DFT results

Within r2SCAN+D4, As1 Ga1 Se1 Si1 in R3m is found to have a bulk modulus of 33 GPa.